Simulation summary

NaSrBO<sub>3</sub> (sodium strontium orthoborate) (P2<sub>1</sub>/c) | a fit to the RPA's screening (on r2SCAN's bands) | inverse screening radius 1.42 Å⁻¹
wurtz-stannite Ag<sub>2</sub>CdGeS<sub>4</sub> | a fit to the RPA's screening (on r2SCAN's bands) | inverse screening radius 1.25 Å⁻¹
thallium calcium hafnium fluoride TlCaHfF<sub>7</sub> (Cmcm) | a fit to the RPA's screening (on r2SCAN's bands) | inverse screening radius 1.35 Å⁻¹
LiVN2 (Pna21) | a fit to the RPA's screening (on r2SCAN's bands) | inverse screening radius 1.31 Å⁻¹
PbSb2O6-type calcium metaantimonate (P-31m) | a fit to the RPA's screening (on r2SCAN's bands) | inverse screening radius 1.43 Å⁻¹
Cd<sub>4</sub>SSe<sub>2</sub>Te (I-42m) | a fit to the RPA's screening (on r2SCAN's bands) | inverse screening radius 1.17 Å⁻¹
Cu<sub>2</sub>HgSe<sub>2</sub>SiTe<sub>2</sub> (C2) | a fit to the RPA's screening (on r2SCAN's bands) | inverse screening radius 1.19 Å⁻¹
Ag<sub>4</sub>SiO<sub>4</sub> (silver orthosilicate) (P4<sub>2</sub>/n) | a fit to the RPA's screening (on r2SCAN's bands) | inverse screening radius 1.36 Å⁻¹
AsMg<sub>2</sub>N<sub>3</sub> (Cmc2<sub>1</sub>) | a fit to the RPA's screening (on r2SCAN's bands) | inverse screening radius 1.35 Å⁻¹
ZnMoO4 (P-1) | a fit to the RPA's screening (on r2SCAN's bands) | inverse screening radius 1.32 Å⁻¹
ilmenite-type lithium metaarsenate | a fit to the RPA's screening (on r2SCAN's bands) | inverse screening radius 1.45 Å⁻¹
BeN<sub>4</sub>Si<sub>2</sub>Zn (Pc) | a fit to the RPA's screening (on r2SCAN's bands) | inverse screening radius 1.48 Å⁻¹
Tl3BO3 (P63/m) | a fit to the RPA's screening (on r2SCAN's bands) | inverse screening radius 1.18 Å⁻¹
CaGe<sub>4</sub>O<sub>9</sub> (P321) | a fit to the RPA's screening (on r2SCAN's bands) | inverse screening radius 1.38 Å⁻¹
CsAlO2 (Fd-3m) | a fit to the RPA's screening (on r2SCAN's bands) | inverse screening radius 1.35 Å⁻¹
cadmium gold aluminum sulfide Cd<sub>2</sub>AuAlS<sub>4</sub> (Fmm2) | a fit to the RPA's screening (on r2SCAN's bands) | inverse screening radius 1.24 Å⁻¹